Task: estimate the MACE-MPA-0 (machine-learned potential) result for a (001)-oriented surface of pseudobrookite-type MgTi2O5 (10.0 Å thick layer).
Answer: surface energy γ 1.11 J/m^2

Q: What does PET-OMat-S (machine-learned potential) give for a (11-20)-oriented surface of Ge3C in P3m1 (3.6 Å thick layer)?
A: The surface energy γ is 0.30 J/m^2.

Q: What does PBEsol give for a (11-20)-oriented surface of Ba2AgAuBi2 in P-6m2 (10.0 Å thick layer) (remark: doubtful: it includes the strain energy of another functional's geometry)?
A: The surface energy γ is 0.74 J/m^2.

Task: estimate the RPBE+D3 result for a (11-20)-oriented surface of wurtzite GaP (7.7 Å thick layer) (remark: doubtful: it includes the strain energy of another functional's geometry).
Answer: surface energy γ 0.84 J/m^2
In experiments on GaP (F-43m), the surface energy is 2 J/m² (single crystal, (111) face, indentation bend fracture).

Task: estimate the r2SCAN result for a (110)-oriented surface of IrInBi in F-43m (4.6 Å thick layer) (remark: doubtful: it includes the strain energy of another functional's geometry).
Answer: surface energy γ 0.78 J/m^2

Q: What does PBE give for a (100)-oriented surface of Pb4SnSeTe4 in Imm2 (9.1 Å thick layer)?
A: The surface energy γ is 0.18 J/m^2.

Task: estimate the SevenNet-0 (machine-learned potential) result for a (001)-oriented surface of rutile VO2 in P42/mnm (7.0 Å thick layer).
Answer: surface energy γ 1.22 J/m^2

Q: What does PBEsol give for a (001)-oriented surface of CrB-type NiB (7.5 Å thick layer) (remark: doubtful: it includes the strain energy of another functional's geometry)?
A: The surface energy γ is 2.87 J/m^2.

Q: What does PET-OMat-S (machine-learned potential) give for the (110) surface of tetragonal zircon BiVO4 in I41/amd (5.2 Å film)?
A: The surface energy γ is 0.41 J/m^2.

Q: What does PET-MAD-S 1.6 (machine-learned potential) give for the (010) surface of HfZrTiN3 in Imm2 (8.9 Å film)?
A: The surface energy γ is 1.37 J/m^2.

Task: estimate the revPBE result for a (100)-oriented surface of Cd2ZnS3 in C2 (6.0 Å thick layer) (remark: doubtful: it includes the strain energy of another functional's geometry).
Answer: surface energy γ 0.39 J/m^2

Q: What does rev-vdW-DF2 give for a (100)-oriented surface of HfZrO4 in Cmmm (10.4 Å thick layer)?
A: The surface energy γ is 1.44 J/m^2.

Task: estimate the PBEsol result for the (110) surface of LiCaMg2 in P4/mmm (10.2 Å film) (remark: doubtful: it includes the strain energy of another functional's geometry).
Answer: surface energy γ 0.62 J/m^2

Task: estimate the PBE result for a (100)-oriented surface of ZrGeSb in P4/nmm (7.6 Å thick layer) (remark: doubtful: it includes the strain energy of another functional's geometry).
Answer: surface energy γ 1.28 J/m^2

Q: What does PBEsol give for a (11-20)-oriented surface of TaNbC2 in R-3m (4.7 Å thick layer)?
A: The surface energy γ is 3.65 J/m^2.

Task: estimate the PBEsol result for the (010) surface of FeNiB in Ima2 (10.0 Å film).
Answer: surface energy γ 3.20 J/m^2